Task: estimate the v2-sregTM result for a slab model of the (001) surface of Ta2Pt4Ni3 (thickness t ≈ 8 Å (ordered-cell indices)).
Answer: electronic density of states near the Fermi level (within about 0.2 eV) 0.964 states/eV per atom